Calculated properties

Task: estimate the ωB97M-V//ωB97X-D3(BJ) result for the exchange reaction BBr2CH2CH3(g) + Zn(C2H5)2(g) → BBr(CH2CH3)2(g) + Zn(C2H5)Br(g).
Answer: Eckart tunnelling correction κ for the highest-energy TS at 100 °C 1, Eckart tunnelling correction κ for the highest-energy TS at 200 °C 1, Eckart tunnelling correction κ for the highest-energy TS at 300 °C 1 and Eckart tunnelling correction κ for the highest-energy TS at 400 °C 1

Task: estimate the ωB97M-V//ωB97X-D3(BJ) result for the gas-phase ligand exchange In(CH3)3 + Si(CH3)3(N(CH3)2) → In(N(CH3)2)(CH3)2 + Si(CH3)4.
Answer: Eckart tunnelling correction κ for the highest-energy TS at 100 °C 1, Eckart tunnelling correction κ for the highest-energy TS at 200 °C 1, Eckart tunnelling correction κ for the highest-energy TS at 300 °C 1 and Eckart tunnelling correction κ for the highest-energy TS at 400 °C 1

Q: What does ωB97M-V//ωB97X-D3(BJ) give for gas-phase Cu(acac)2 + O -> Cu(CH3C(O)CHC(CH2)O)(acac) + OH (acac: acetylacetonate)?
A: The quartet-path Eckart tunneling coefficient at the highest TS at 100 °C is 4.6, the quartet-path Eckart tunneling coefficient at the highest TS at 200 °C is 2.6, the quartet-path Eckart tunneling coefficient at the highest TS at 300 °C is 2 and the quartet-path Eckart tunneling coefficient at the highest TS at 400 °C is 1.6.

Task: estimate the ωB97M-V//ωB97X-D3(BJ) result for the gas-phase addition Mo((CH3)3CN)2(N(CH3)2)2 + SiH4 → MoH(SiH3NC(CH3)3)((CH3)3CN)(N(CH3)2)2.
Answer: Eckart tunnelling correction κ for the highest-energy TS at 100 °C 1, Eckart tunnelling correction κ for the highest-energy TS at 200 °C 1, Eckart tunnelling correction κ for the highest-energy TS at 300 °C 1 and Eckart tunnelling correction κ for the highest-energy TS at 400 °C 1

Task: estimate the ωB97M-V//ωB97X-D3(BJ) result for the gas-phase abstraction by Cl from Ir(N,N'-dimethylacetamidinate)(CO)2, giving Ir(CH3NC(CH2)NCH3)(CO)2 + HCl (Me-amd: N,N'-dimethylacetamidinate).
Answer: Eckart tunnelling correction κ for the highest-energy TS at 100 °C 1, Eckart tunnelling correction κ for the highest-energy TS at 200 °C 1, Eckart tunnelling correction κ for the highest-energy TS at 300 °C 1 and Eckart tunnelling correction κ for the highest-energy TS at 400 °C 1

Task: estimate the ωB97M-V//ωB97X-D3(BJ) result for the gas-phase protolysis Pt(CH3O)(CH3)(CO)2 + CH3OH → Pt(CH3O)2(CO)2 + CH4.
Answer: Eckart tunnelling correction κ for the highest-energy TS at 100 °C 8.2, Eckart tunnelling correction κ for the highest-energy TS at 200 °C 3, Eckart tunnelling correction κ for the highest-energy TS at 300 °C 2 and Eckart tunnelling correction κ for the highest-energy TS at 400 °C 1.6

Task: estimate the ωB97M-V//ωB97X-D3(BJ) result for the abstraction Ga(C2H5)3(g) + Cl(g) → Ga(CH3CH)(C2H5)2(g) + HCl(g).
Answer: Eckart tunnelling correction κ for the highest-energy TS at 100 °C 1, Eckart tunnelling correction κ for the highest-energy TS at 200 °C 1, Eckart tunnelling correction κ for the highest-energy TS at 300 °C 1 and Eckart tunnelling correction κ for the highest-energy TS at 400 °C 1

Task: estimate the ωB97M-V//ωB97X-D3(BJ) result for the gas-phase insertion pathway from AlCl3 + GeH2 to Al(GeH2Cl)Cl2.
Answer: Eckart tunnelling correction κ for the highest-energy TS at 100 °C 1, Eckart tunnelling correction κ for the highest-energy TS at 200 °C 1, Eckart tunnelling correction κ for the highest-energy TS at 300 °C 1 and Eckart tunnelling correction κ for the highest-energy TS at 400 °C 1

Q: What does ωB97M-V//ωB97X-D3(BJ) give for the exchange reaction SiH3OCH3(g) + BH3(g) → SiH4(g) + BH2OCH3(g)?
A: The Eckart tunnelling correction κ for the highest-energy TS at 100 °C is 1, the Eckart tunnelling correction κ for the highest-energy TS at 200 °C is 1, the Eckart tunnelling correction κ for the highest-energy TS at 300 °C is 1 and the Eckart tunnelling correction κ for the highest-energy TS at 400 °C is 1.

Task: estimate the ωB97M-V//ωB97X-D3(BJ) result for the gas-phase silylation Co(Me-amd)2 + SiH4 → Co(Me-amd)(SiH3) + HMe-amd (HMe-amd: N,N'-dimethylacetamidine, Me-amd: N,N'-dimethylacetamidinate).
Answer: Eckart tunnelling correction κ for the highest-energy TS at 100 °C 1, Eckart tunnelling correction κ for the highest-energy TS at 200 °C 1, Eckart tunnelling correction κ for the highest-energy TS at 300 °C 1 and Eckart tunnelling correction κ for the highest-energy TS at 400 °C 1

Q: What does ωB97M-V//ωB97X-D3(BJ) give for the gas-phase reaction CoCp2 + SiF(OSiH3)3 → CoCpF + Si(OSiH3)3(cyclo[CHCHCHCHCH]) (second reactant: a molecular model of a fluoride; surface modeled: silica)?
A: The quartet-path Eckart tunneling coefficient at the highest TS at 100 °C is 1, the quartet-path Eckart tunneling coefficient at the highest TS at 200 °C is 1, the quartet-path Eckart tunneling coefficient at the highest TS at 300 °C is 1 and the quartet-path Eckart tunneling coefficient at the highest TS at 400 °C is 1.

Task: estimate the ωB97M-V//ωB97X-D3(BJ) result for the exchange reaction Ni(CH2CHCH2)2(g) + SiCl(CH3)3(g) → Ni(CH2CHCH2)Cl(g) + Si(CH2CHCH2)(CH3)3(g).
Answer: Eckart tunnelling correction κ for the highest-energy TS at 100 °C 1, Eckart tunnelling correction κ for the highest-energy TS at 200 °C 1, Eckart tunnelling correction κ for the highest-energy TS at 300 °C 1 and Eckart tunnelling correction κ for the highest-energy TS at 400 °C 1

Q: What does ωB97M-V//ωB97X-D3(BJ) give for the gas-phase reaction W(OH)3F3 + H2O → W(OH)4F2 + HF?
A: The Eckart tunnelling correction κ for the highest-energy TS at 100 °C is 1, the Eckart tunnelling correction κ for the highest-energy TS at 200 °C is 1, the Eckart tunnelling correction κ for the highest-energy TS at 300 °C is 1 and the Eckart tunnelling correction κ for the highest-energy TS at 400 °C is 1.

Task: estimate the ωB97M-V//ωB97X-D3(BJ) result for the gas-phase ligand exchange GaH2(C2H5) + SiH4 → GaH3 + SiH3CH2CH3.
Answer: Eckart tunnelling correction κ for the highest-energy TS at 100 °C 1.1, Eckart tunnelling correction κ for the highest-energy TS at 200 °C 1.1, Eckart tunnelling correction κ for the highest-energy TS at 300 °C 1 and Eckart tunnelling correction κ for the highest-energy TS at 400 °C 1

Q: What does ωB97M-V//ωB97X-D3(BJ) give for the gas-phase abstraction Ru(cod)(CO)3 + H → Ru(cyclo[CH2CH2CHCHCH2CHCHCH])(CO)3 + H2 (cod: 1,5-cyclooctadiene)?
A: The Eckart tunnelling correction κ for the highest-energy TS at 100 °C is 2.7, the Eckart tunnelling correction κ for the highest-energy TS at 200 °C is 1.9, the Eckart tunnelling correction κ for the highest-energy TS at 300 °C is 1.6 and the Eckart tunnelling correction κ for the highest-energy TS at 400 °C is 1.4.

Q: What does ωB97M-V//ωB97X-D3(BJ) give for the gas-phase reaction MoO2BrF + HF → MoO2F2 + HBr?
A: The Eckart tunnelling correction κ for the highest-energy TS at 100 °C is 1.3, the Eckart tunnelling correction κ for the highest-energy TS at 200 °C is 1.2, the Eckart tunnelling correction κ for the highest-energy TS at 300 °C is 1.1 and the Eckart tunnelling correction κ for the highest-energy TS at 400 °C is 1.1.